Simulation summary

Compound  Symmetry  Case  Functional  Energy difference ΔE with respect to the unstrained lattice [meV per atom]  Uniaxial stress (tension positive) [GPa]
Al1 B2 N2 P1  I-4m2, tetragonal  [110] axis strained uniaxially by +3%  PET-OMAD-S+D3(BJ) (machine-learned potential)  7.562  8.540